Computed values

Co2Pt4WMo [No. 12], periodic 2/2 multilayer by DFT (r2SCAN) => magnetic moment 0.43 μB per atom
Au4PdSr [No. 187] by PET-MAD-S 1.6 (machine-learned potential) => formation energy -0.51 eV per atom
ZrPtSi2 [Cmcm] by hybrid DFT (HSE06) => computed band gap 0.00 eV
Ge2SeTe [Pm] by mTASK => hole mass (harmonic mean over directions) 0.290 m_e
Nb2AgRuIr2Cu2 [Pmmm], 1 + 1 superlattice by DFT (PBEsol) => formation energy -0.09 eV per atom
Sc2Se3, 2D sheet, bilayer, one layer rotated by 180°, Se over deeper-lying Se by DFT (LDA) => electron affinity 5.10 eV
Co2Cr2SiGe [No. 164], periodic 2/2 multilayer by DFT (PBEsol) => magnetic moment 0.67 μB per atom
PtRuV2 [No. 47], periodic 1/1 multilayer by LAK => formation energy -0.40 eV per atom
TaHfSi [No. 62] by AM05 => formation energy -0.76 eV per atom
Al2SbAs [Cmmm], 3 + 3 superlattice by DFT (PBEsol) => volume 27.1 Å³ per atom
TiHfCSi [No. 6] by vdW-DF-cx => density of states within about 0.4 eV of the Fermi level 0.410 states/eV per atom
ZnMg3Se2Te2 [No. 25] by DFT (r2SCAN) => formation energy -1.09 eV per atom
SnPb5S6 [No. 123] by HISS => volume 26.0 Å³ per atom
ScMg2N [No. 166] by DFT (r2SCAN) => computed band gap 0.00 eV
CsRb3Pt2Sb4 [Amm2] by vdW-DF => computed band gap 0.72 eV
InCuSeS [No. 6], periodic 2/2 multilayer by DFT (r2SCAN) => bulk modulus 67 GPa
Ce2Co2SiGeH2 [P4mm], 1 + 1 superlattice by SCAN => density of states within about 0.4 eV of the Fermi level 2.499 states/eV per atom
GeSb2Se4, 2D sheet, parallel-stacked bilayer, Se on top of Se by MS2 (remark: doubtful: the k-mesh, or the interpolation on it, may be too coarse) => work function 5.57 eV
A15 GaV3 [No. 223] by MACE-MPA-0 (machine-learned potential) => formation energy -0.19 eV per atom
Zr6Si2BC [No. 38], periodic 2/2 multilayer by PET-OMat-S (machine-learned potential) => shear modulus (Hill average) 73.12 GPa, Young's modulus (Hill average) 186.3 GPa, Poisson's ratio (Hill average) 0.274, longitudinal speed of sound in a polycrystal 6.300 km/s, transverse speed of sound in a polycrystal 3.516 km/s, elastic Debye temperature 448.2 K
Ni2Ti2SiGe [No. 11], periodic 2/2 multilayer by v2-sregTM => density of states within about 0.4 eV of the Fermi level 0.527 states/eV per atom
InGdO3 [No. 156], periodic 1/1 multilayer by PBEsol+SOC => electron effective mass 0.27 electron masses
Ga2CuAgSe2Te2 [No. 5] by DFT (r2SCAN) => volume 26.1 Å³ per atom
ordered Sn0.125Ge0.125Si0.75 [No. 82], periodic 1/1 multilayer by DFT (PBEsol) => computed band gap 0.41 eV
CuLiSrO2 [No. 74], periodic 1/1 multilayer by rSCAN => hole mass (harmonic mean over directions) 0.873 m_e
Ti2Ta2Ru2Co3Ni3 [R3m], 1 + 1 superlattice by BEEF-vdW => density of states within about 0.4 eV of the Fermi level 1.351 states/eV per atom
Al2Co3Ni [No. 123] by DFT (PBEsol) => computed band gap 0.00 eV
CdLaCsS3 [No. 63] by TPSS => onset of strong absorption (10 per μm) 3.428 eV, reflectance at 589 nm 17.35 %, refractive index at 589 nm 2.428, extinction coefficient at 589 nm 0.000, refractive index at 193 nm 2.047, extinction coefficient at 193 nm 1.440
KGdSeS [P2/m] by LC-ωPBE => magnetic moment 1.75 μB per atom
Zn2SnPbPBi2Sb [P1], 2 + 2 superlattice by DFT (PBEsol) => volume 30.5 Å³ per atom
Al2CuLiSe4 [No. 82] by DFT (PBEsol) => hole mass (harmonic mean over directions) 0.580 m_e
Zr4SiGe [P4/mbm], 2 + 2 superlattice by DFT (r2SCAN) => density of states within about 0.4 eV of the Fermi level 0.484 states/eV per atom